First-principles data

crystal & space group & method & volume [Å³ per atom] \\
\hline
tetragonal LaNiPtSn$_2$ & P4/nmm, no. 129 & r2SCAN & 21.4 \\